We ran HSE06 on r²SCAN geometries on an O atom (bonded to 1 In and 2 Zn; 2.87 Å from the defect) at an O vacancy (charge +2; the missing O was bonded to 1 In, 1 Ga and 1 Zn; nearest metals Zn at 2.1 Å, In at 2.5 Å, Ga at 3.0 Å, Ga at 3.1 Å and Ga at 3.5 Å) in a-InGaZnO4 model prepared by cooling at 270 K/ps (remark: such values missed their lab check; a learned potential made the glass) and found that its quadrupole coupling C_Q of ¹⁷O is -2.73 MHz.
When an O atom (bonded to 4 In; 3.58 Å from the defect) at interstitial H (charge -1; as H on metal; nearest metals In at 1.9 Å, In at 2.0 Å, In at 2.9 Å, In at 3.1 Å and In at 3.1 Å) in amorphous In2O3 is calculated with r²SCAN (remark: such values missed their lab check; a learned potential made the glass; usually not the lowest form at this charge), the quadrupole coupling C_Q of ¹⁷O is 2.75 MHz and the field-gradient asymmetry η is 0.47.